First-principles data

## Cd₂AgSc in Fm3̄m, +0.8% equibiaxial strain in (111)
WC results
D(E) averaged from about 0.2 eV below to about 0.2 eV above E_F: 0.461 states/eV per atom
mean Fermi speed: 5.631 10⁵ m/s

## LaAg₃Ca₂ in P4/mmm, at the lattice parameters of Ca₂Mg₃La
r2SCAN+rVV10 results
D(E) averaged from about 0.2 eV below to about 0.2 eV above E_F: 0.741 states/eV per atom

## ZnVTi₂ in P4/mmm
r2SCAN results
D(E) averaged from about 0.2 eV below to about 0.2 eV above E_F: 1.346 states/eV per atom
mean Fermi speed: 2.487 10⁵ m/s
direction-averaged Drude plasma frequency: 4.184 eV
unscreened plasma energy in the basal plane: 4.636 eV
Drude plasma energy ħω_p along the c axis: 3.086 eV
orientation-averaged ρλ product: 8.678 10⁻¹⁶ Ω m²

## VP₂ in P6/mmm
HSE06 results
D(E) averaged from about 0.2 eV below to about 0.2 eV above E_F: 0.505 states/eV per atom
mean Fermi speed: 5.818 10⁵ m/s

## TiNb₃CN₂ in Imm2
PBEsol results
D(E) averaged from about 0.2 eV below to about 0.2 eV above E_F: 0.489 states/eV per atom
Voigt–Reuss–Hill shear modulus: 150.0 GPa
VRH-averaged elastic modulus E: 379.7 GPa
Poisson's ratio (Hill): 0.266
longitudinal wave speed c_L in a polycrystal: 7.947 km/s
polycrystalline transverse sound velocity: 4.488 km/s

## NiPd₂Ta in P4/mmm
HSE12s results
D(E) averaged from about 0.2 eV below to about 0.2 eV above E_F: 0.588 states/eV per atom
spin polarisation in the vicinity of the Fermi level: 87.39 %
largest on-site spin moment: 0.595 μB

## AuTi₃ in P4/mmm, +2% equibiaxial strain in (001)
r2SCAN results
D(E) averaged from about 0.2 eV below to about 0.2 eV above E_F: 0.959 states/eV per atom
mean Fermi speed: 2.307 10⁵ m/s
strain-induced change in total energy: 3.103 meV atom⁻¹
half-trace of the in-plane stress tensor (compression negative): 1.136 GPa

## AgCuAl2 in I-4m2, on the lattice of AgCuZn2
HISS+SOC results
D(E) averaged from about 0.2 eV below to about 0.2 eV above E_F: 0.274 states/eV per atom
mean Fermi speed: 10.73 10⁵ m/s